Calculated properties

Within r2SCAN+rVV10, monoclinic H2AlCoO4 (Cm, No. 8) is found to have a mean distance from Co to its 6 nearest neighbours of 1.906 Å and a mean distance from Al to its 6 nearest neighbours of 1.896 Å.

Within r²SCAN, CoRhIn2O8 (P-1) is found to have a mean distance from Co to its 6 nearest neighbours of 1.860 Å.